Computed values

## monoclinic B2AsN (space group Cm, monoclinic)
WC results
remark: doubtful: it includes the strain energy of another functional's geometry
E_mix (ref. BAs and BN, both P63mc): 502.7 meV atom⁻¹